Simulation summary

Within PBEsol on HSE06 geometries, Si on Al's site next to a vacancy of Al in wurtzite AlN [P63mc] (charge +1, spin 3/2, about C1 symmetry, nucleus: Al with 4 N at 1.87 to 1.89 Å, 4.64 Å from the atom with the most spin) (remark: the ground state is unsure) is found to have a ²⁷Al quadrupolar coupling constant of 3.50 MHz and a site spin magnetisation (Voronoi-cell integration) of 0.002 electrons.